Calculated properties

When gaseous AsCl2(SH) (name: dichloro(sulfanyl)arsine) is calculated with ωB97M-V//ωB97X-D3(BJ) (remark: not checked against measurements), the VIE is 10.02 eV, the first adiabatic ionization energy is 9.71 eV, the electron affinity (adiabatic) is 1.83 eV and the vertical electron detachment energy of the anion is 3.46 eV.
We ran ωB97M-V//PBE0-D3(BJ) on gaseous PdCp(allyl) and found that its multiplicity (2S + 1) of the ground state is 1.
We ran rev-vdW-DF2 on Rh(CH3NC(CH3)NCH2)(CO)2 adsorbed on Al/Rh-terminated RhAl(110) (remark: some starts fell apart, so it may be short-lived) and found that its carbon–carbon bond length in the adsorbate is 1.51 Å, its adsorbate Rh–N bond length is 2.18 Å, its longest Rh-C bond length in the adsorbate is 2.07 Å and its adsorbate C–O bond length is 1.18 Å.
We ran DFT-HSE06 on the (02-21) twin boundary in corundum Al2O3 (remark: not checked against measurements) and found that its grain boundary energy per unit area is 1.702 J m⁻².
When the reaction O-H* + HfCp(NMe2)3 → O-Hf(C5H5)(NMe2)2* + HNMe2 (with further changes of bonds; HfCp(NMe2)3 = (cyclopentadienyl)tris(dimethylamido)hafnium) on TiN(111) with θ(O) = 1 at the next N sites and θ(H) = 1/3 on top of the O (0.93 nm² cell, gas at 10 Pa) is calculated with transition-state theory on rev-vdW-DF2//r²SCAN+rVV10 (remark: this method missed its lab check on sticking probabilities; an upper limit; no saddle was found), the log10 of the reactive uptake coefficient at 250 °C is 0.0.
We ran DFT-r2SCAN on the oxygen-vacancy pair (O_P–V_In) in indium monophosphide (in its lowest form at each charge) and found that its V_rel (q = -1, EF = VBM) is -29.8 Å^3, its relaxation volume in charge state -1 with the Fermi level at the conduction band minimum is -43.5 Å^3, its minimum dE_f/dε over defect orientations for biaxial tensile strain in the (001) plane, q = -1, EF at the VBM is 92 meV/%, its largest (most positive) strain derivative of the formation energy among defect orientations, (001) biaxial tension, charge state -1, Fermi level at the valence band maximum is 127 meV/%, its dE_f/dε for uniaxial stress ∥ [110] (ε > 0 in tension, q = -1, EF = E_VBM, min. over orientations) is 25 meV/% and its maximum strain derivative of the defect formation energy over orientations, uniaxial tension along [110], charge state -1, Fermi level at the VBM is 102 meV/%.
When an In atom (bonded to 4 O; 3.87 Å from the defect) at an O vacancy holding one H (charge -1; as H on metal; the missing O was bonded to 2 In and 1 Ga; nearest metals Zn at 1.7 Å, In at 2.0 Å, In at 2.5 Å, Zn at 3.0 Å and Ga at 3.5 Å) in InGaZnO₄ quenched into the amorphous state at 270 K ps⁻¹ is calculated with LAK on r²SCAN geometries (remark: such values missed their lab check, which had only other elements; a learned potential made the glass; it may ionize in a larger cell; metals trap two of the electrons, and in HSE06 such forms are almost never as stable as charge +1), the ¹¹⁵In NMR quadrupolar coupling parameter C_Q is 191 MHz.
We ran LAK on r²SCAN geometries on an O atom (bonded to 1 In and 2 Ga; 3.93 Å from the defect) at an O vacancy (charge 0; the missing O was bonded to 1 In, 1 Ga and 1 Zn; nearest metals Ga at 1.5 Å, In at 1.9 Å, Zn at 2.5 Å, Ga at 3.4 Å and Zn at 3.5 Å) in a-In–Ga–Zn–O with cation ratio In:Ga:Zn = 2:1:1 (remark: such values missed their lab check; a learned potential made the glass) and found that its oxygen-17 quadrupolar coupling C_Q is 4.75 MHz.
We ran ωB97X-D3(BJ) on gaseous WSCl4⁻ (doublet, anion of: tetrachlorosulfidotungsten) and found that its E_ZPE is 0.185 eV, its lowest harmonic vibrational frequency is 54 cm^-1 and its ω_max (harmonic) is 588 cm^-1.
We ran ωB97M-V//ωB97X-D3(BJ) on the gas-phase dissociative electron attachment e⁻ + ZrF4(thf) → ZrF3(thf)⁻ + F (thf: tetrahydrofuran) (remark: not checked against measurements) and found that its 0 K thermochemical threshold energy is 6.39 eV.
We ran DFT-r2SCAN on a missing nitrogen atom (V_N) in h-boron nitride (space group P6₃/mmc, no. 194) (at the measured lattice, charge -1) (remark: the vacancy's electrons may be shared out unevenly) and found that its average net Bader charge of 2 boron atoms at a distance of 2.9 Å from the defect centre is 2.21 e, its average net Bader charge of 2 boron atoms at a distance of 3.3 Å from the defect centre is 2.22 e, its average net Bader charge of 2 nitrogen atoms at a distance of 3.6 Å from the defect centre is -2.22 e and its net atomic charge from Bader analysis for one B atom 3.8 Å from the center of the defect is 2.21 e.
We ran LAK on r²SCAN geometries on an O atom (bonded to 1 In and 3 Zn; 3.69 Å from the defect) at interstitial H (charge -1; as H on metal; nearest metals Zn at 1.7 Å, Zn at 1.8 Å, Zn at 2.5 Å, Zn at 2.6 Å and Zn at 3.0 Å) in amorphous In-Zn mixed oxide with a molar In-to-Zn ratio of 1:3 (remark: such values missed their lab check; a learned potential made the glass; usually not the lowest form at this charge; includes a lasting rearrangement of the glass; the sign means little, as η is near 1) and found that its oxygen-17 quadrupolar coupling C_Q is 1.37 MHz.